DFT results

Calculations on a technetium-on-titanium substitution (TcTi) in antiferrodistortive strontium titanium oxide (charge +1, spin 1, about C1 symmetry, nucleus: Tc with 6 O at 1.89 to 2.01 Å, part of the defect and with the most spin) with PBEsol on HSE06 geometries (remark: transition-metal guests' couplings missed their lab check; some of the distortion may be the host's own; the orbital term is left out, and may be large) yield a ⁹⁹Tc Fermi-contact hyperfine constant of -203 MHz and a ⁹⁹Tc dipolar hyperfine constant b (A∥ = a + 2b) of 55.4 MHz.